| Compound | Space group | System | Method | Remark | Result |
|---|---|---|---|---|---|
| AlRhRuTi | F-43m, No. 216 | biaxial ε_∥ = +1.2%, (110) plane | MS0 | - | elastic strain energy 5.143 meV atom⁻¹; average in-plane stress (σ_xx + σ_yy)/2 (tensile > 0) 5.229 GPa |
| tantalum monophosphide | I4_1md, No. 109 | biaxial ε_∥ = +1.5%, (100) plane | LDA | - | elastic strain energy 6.950 meV atom⁻¹; average in-plane stress (σ_xx + σ_yy)/2 (tensile > 0) 4.966 GPa |
| Al2Bi2BaO7 | R32, No. 155 | uniaxially strained by -3% along [0001] | SevenNet-0 (machine-learned potential) | - | elastic strain energy 3.444 meV atom⁻¹; stress along the uniaxial loading direction (positive for tension) -1.968 GPa |
| IrLa2O5 | I4/m, No. 87 | biaxial ε_∥ = +1.6%, (100) plane | MACE-MPA-0 (machine-learned potential) | - | elastic strain energy 3.875 meV atom⁻¹; average in-plane stress (σ_xx + σ_yy)/2 (tensile > 0) 2.509 GPa |
| Mg5NiIn | P4/mmm | +0.75% biaxial strain in the (001) plane | r2SCAN | doubtful | elastic strain energy 0.374 meV atom⁻¹ |
| ZnFe2RuC | P4/mmm, No. 123 | +3.6% uniaxial deformation along [001], cell otherwise fixed | MACE-MPA-0 (machine-learned potential) | - | elastic strain energy 16.79 meV atom⁻¹; stress along the uniaxial loading direction (positive for tension) 12.26 GPa |
| tetragonal AuCsBr3 perovskite | I4/mmm, No. 139 | biaxial ε_∥ = -0.8%, (001) plane | PBEsol | - | elastic strain energy 0.798 meV atom⁻¹; average in-plane stress (σ_xx + σ_yy)/2 (tensile > 0) -0.443 GPa |
| molybdenum(III) sulfide | P2_1/m, No. 11 | (001) biaxial strain, ε_∥ = +2.25%, ε_⊥ = 0 | PET-MAD-S 1.6 (machine-learned potential) | - | elastic strain energy 11.08 meV atom⁻¹; average in-plane stress (σ_xx + σ_yy)/2 (tensile > 0) 4.492 GPa |
| SnTa2ZrSe8 | P2/m, No. 10 | uniaxially strained by +2% along [010] | r2SCAN+rVV10 | doubtful: the cells may differ in a second way, such as a distortion that only some of them made, so their differences needn't come from the stated change | elastic strain energy 2.242 meV atom⁻¹; stress along the uniaxial loading direction (positive for tension) 1.387 GPa |
| In3GaTe3Se | Cm | +1.5% uniaxial strain along [010], other dimensions held | PET-OMAD-S (machine-learned potential) | - | elastic strain energy 1.263 meV atom⁻¹; stress along the uniaxial loading direction (positive for tension) 0.995 GPa |
| Ru3Ni2Cu | P4mm | -1.5% biaxial strain in the (001) plane | PET-OMAD-S (machine-learned potential) | - | elastic strain energy 5.192 meV atom⁻¹; average in-plane stress (σ_xx + σ_yy)/2 (tensile > 0) -4.717 GPa |
| Al2In3PSb4 | C2, No. 5 | biaxial ε_∥ = -3%, (001) plane | PET-OMAD-S (machine-learned potential) | - | elastic strain energy 13.48 meV atom⁻¹; average in-plane stress (σ_xx + σ_yy)/2 (tensile > 0) -2.417 GPa |
| Pt2La2SiGe3 | Amm2, No. 38 | uniaxially strained by +3% along [001] | r2SCAN | doubtful | elastic strain energy 6.360 meV atom⁻¹ |
| Zn6CuMn | P4/mmm, No. 123 | biaxial ε_∥ = +1%, (001) plane | PET-OMat-S (machine-learned potential) | - | elastic strain energy 0.697 meV atom⁻¹; average in-plane stress (σ_xx + σ_yy)/2 (tensile > 0) 0.986 GPa |
| SnGa2Te | I-42d, No. 122 | uniaxially strained by -1.5% along [100] | PBEsol | - | elastic strain energy 0.836 meV atom⁻¹; stress along the uniaxial loading direction (positive for tension) -0.552 GPa |
| Nb2Co3Cu | R-3m | +1% biaxial strain in the (10-10) plane | SevenNet-0 (machine-learned potential) | - | elastic strain energy 2.148 meV atom⁻¹; average in-plane stress (σ_xx + σ_yy)/2 (tensile > 0) 2.583 GPa |
| cubic K2TeBr6 | Fm-3m | -1% uniaxial strain along [001] | PBEsol | - | elastic strain energy 0.132 meV atom⁻¹; stress along the uniaxial loading direction (positive for tension) -0.128 GPa |
| GaAlIn3PAs4 | C2, No. 5 | biaxial ε_∥ = -4.5%, (100) plane | r2SCAN | - | elastic strain energy 34.99 meV atom⁻¹; average in-plane stress (σ_xx + σ_yy)/2 (tensile > 0) -5.101 GPa |
| Ag2GeTe3 | Cmc2_1, No. 36 | (100) biaxial strain, ε_∥ = -4.5%, ε_⊥ = 0 | CHGNet 0.3.0 (machine-learned potential) | doubtful: it relaxed to a cell whose proportions differ from the given one's by over 8% | elastic strain energy 13.97 meV atom⁻¹; average in-plane stress (σ_xx + σ_yy)/2 (tensile > 0) -1.233 GPa |
| Zn3Hg3Se4Te2 | P3m1, No. 156 | uniaxially strained by -1.5% along [0001] | MACE-MPA-0+D3(BJ) (machine-learned potential) | - | elastic strain energy 1.240 meV atom⁻¹; stress along the uniaxial loading direction (positive for tension) -0.936 GPa |
| CSi4 | Imm2, No. 44 | (001) biaxial strain, ε_∥ = +4.5%, ε_⊥ = 0 | PBEsol | - | elastic strain energy 49.66 meV atom⁻¹; average in-plane stress (σ_xx + σ_yy)/2 (tensile > 0) 10.55 GPa |
| rutile plumbic oxide | - | sheared by +3% between the [001] and [110] axes | MS1 | - | elastic strain energy 1.659 meV atom⁻¹; shear stress component 1.224 GPa |
| In4Te3 | Pnnm | -3% biaxial strain in the (100) plane | PET-OMat-S+D3(BJ) (machine-learned potential) | - | elastic strain energy 11.93 meV atom⁻¹; average in-plane stress (σ_xx + σ_yy)/2 (tensile > 0) -2.039 GPa |
| Nb2Ta2C5 | Cm, No. 8 | biaxial ε_∥ = +2.4%, (001) plane | PET-OMat-S (machine-learned potential) | - | elastic strain energy 22.42 meV atom⁻¹; average in-plane stress (σ_xx + σ_yy)/2 (tensile > 0) 11.92 GPa |
| MgZn2O3 | P3m1 | +2.4% uniaxial strain along [11-20] | rigid-ion Morse (force field) | - | elastic strain energy 1.856 meV atom⁻¹; stress along the uniaxial loading direction (positive for tension) 2.070 GPa |
| SnIn5Sb2AsTe | P1, No. 1 | biaxial ε_∥ = +3%, (001) plane | BEEF-vdW | - | elastic strain energy 10.45 meV atom⁻¹; average in-plane stress (σ_xx + σ_yy)/2 (tensile > 0) 1.510 GPa |
| Pd3Si4 | C2/m, No. 12 | (100) biaxial strain, ε_∥ = +3%, ε_⊥ = 0 | r2SCAN | doubtful | elastic strain energy 29.55 meV atom⁻¹ |
| V2ErRb3O8 | P-3m1, No. 164 | biaxial ε_∥ = +1.2%, (11-20) plane | CHGNet 0.3.0 (machine-learned potential) | not the ground state | elastic strain energy 1.160 meV atom⁻¹; average in-plane stress (σ_xx + σ_yy)/2 (tensile > 0) 0.840 GPa |
| Ge2Te5 | C2/m, No. 12 | sheared by +5.4% between the [100] and [010] axes | SevenNet-l3i5 (machine-learned potential) | - | elastic strain energy 1.853 meV atom⁻¹; shear stress component 0.339 GPa |
| Ru2Al3 | I4/mmm | -0.75% uniaxial strain along [100] | SevenNet-l3i5 (machine-learned potential) | - | elastic strain energy 0.204 meV atom⁻¹; stress along the uniaxial loading direction (positive for tension) -0.626 GPa |
| Al6N5As | R3, No. 146 | biaxial ε_∥ = +1%, (0001) plane | SevenNet-l3i5 (machine-learned potential) | - | elastic strain energy 2.487 meV atom⁻¹; average in-plane stress (σ_xx + σ_yy)/2 (tensile > 0) 3.197 GPa |
| ScCsH2P2O8 | P2_1/c, No. 14 | uniaxially strained by +4.5% along [100] | r2SCAN+D3(BJ) | - | elastic strain energy 7.214 meV atom⁻¹; stress along the uniaxial loading direction (positive for tension) 4.157 GPa |